C4Zr5 [R-3m, #166], dilute-limit Te incorporation by r²SCAN → solution energy of Te on the C site 1.41 eV, C-site substitutional solution enthalpy of Te at solute saturation 3.35 eV, misfit volume of substitutional tellurium on the carbon sublattice 18.3 Å3
ScC [Pnma], dilute Te solute by r²SCAN → solution energy of Te on the C site 2.97 eV, C-site substitutional solution enthalpy of Te at solute saturation 4.98 eV, misfit volume of substitutional tellurium on the carbon sublattice 22.1 Å3
V4AlC3 MAX phase [P63/mmc], dilute Te solute by r²SCAN → solution energy of Te on the C site 7.59 eV, C-site substitutional solution enthalpy of Te at solute saturation 8.40 eV, misfit volume of substitutional tellurium on the carbon sublattice 21.0 Å3